DFT results

Q: What does PBEsol on HSE06 geometries give for a Ga substitutional on In complexed with a Ga substitutional on In in c-indium oxide (charge +1, spin 1/2, on the In site with 6 O at a mean 2.18 Å and the In site with 6 O at a mean 2.19 Å, about C1 symmetry, nucleus: In with 6 O at 2.12 to 2.31 Å, 2.31 Å from the atom with the most spin)?
A: The e²Qq/h of ¹¹⁵In is 143 MHz and the spin density integrated over the atom's Voronoi cell is -0.004 electrons.